Computed values

HSE06 gives the (100) surface of NaLaTiO4 (P4/nmm) (9.4 Å film) a mean distance to the nearest neighbour of 2.034 Å, a distance between the film's outermost nuclei of 8.006 Å and a shortest distance between two atoms of 1.696 Å.
HSE06 gives tetragonal MgSc2Ir (P4/mmm) a calculated band gap of 0.00 eV.
r2SCAN predicts that a neutral Pd-on-La antisite in La2RuPd (Fm-3m) (32-atom cell, from the pure elements) has a formation energy of 1.91 eV.
PBEsol predicts that Zn_Cu in cubic NbIrCu4 (F-43m) (on 1 of 16 sublattice sites) has a substitution energy of -0.21 eV.
LDA predicts that Al5P4As (Cm) (remark: doubtful: it includes the strain energy of another functional's geometry) has a formation energy of -0.58 eV/atom.
PBEsol+DMFT gives TaV2N (C2/m) a largest lasting moment of a d shell in the paramagnet of 0.177 μB, a largest instantaneous moment of a d shell of 1.806 μB and a mass enhancement of the quasiparticles of 1.250.
HSE06 gives CsGaSe2 (C2/c) a calculated widest gap near the Fermi level of 3.469 eV and a calculated gap between filled and empty levels of 3.469 eV.
PBEsol gives the (010) surface of Nb2TiVO8 (Imm2) (10.0 Å film) (remark: doubtful: a label or description may not fit the structure that was computed) a work function of 4.54 eV.
LDA gives monoclinic Pb6SeS3Te2 (C2) (remark: doubtful: it includes the strain energy of another functional's geometry) an energy of mixing from Pb3S2Te and Pb3Se2Te in the Immm structure of 1.081 meV/atom.
BEEF-vdW gives neutral V_Ta in tetragonal TaRuCo2 (I4/mmm) (supercell of 32 atoms) a density of states within about 0.4 eV of the Fermi level of 1.280 states/eV per atom.
MACE-MPA-0 (machine-learned potential) gives neutral V_Mg (8-fold site) in rhombohedral Mg4Rh2AuCu (R-3m) (vs. pure elements, 32 atoms/cell) a formation energy of 2.26 eV.
PBEsol predicts that the (001) surface of LaPb (I41/amd) (11.0 Å film) has a calculated band gap of 0.00 eV.
r2SCAN gives neutral Mn_Si (4-fold site) in tetragonal LaYMn4Si4 (P4/mmm) (supercell of 30 atoms) (remark: doubtful) a density of states within about 0.4 eV of the Fermi level of 0.669 states/eV per atom, a spin polarisation near the Fermi level of -26.86 %, a net spin moment of the cell of 25.35 μB and a largest spin moment on one atom of 3.611 μB.
LAK predicts that orthorhombic BaSr2TaN3 (Amm2) (remark: doubtful: it includes the strain energy of another functional's geometry) has an energy of mixing from Sr3TaN3 and Ba3TaN3 in the Cmcm structure of 27.10 meV/atom.
HSE06 gives As substituting for Sb (next to 3 Al and 1 Ga) in GaAl3Sb4 (Pmm2) (1 in 16) a substitution energy of -0.44 eV.
r2SCAN gives Ca_La in rhombohedral La3Pt4 (R-3) (on 1 of 12 sublattice sites) a substitution energy of 0.64 eV.